DFT results

According to DD-RSH-CAM with spin-orbit coupling, SnKGeH (space group P3m1) has a calculated band gap of 1.01 eV.

According to r2SCAN+rVV10, Cr6InTl3Rb2O24 (space group Cm) has a calculated band gap of 2.13 eV.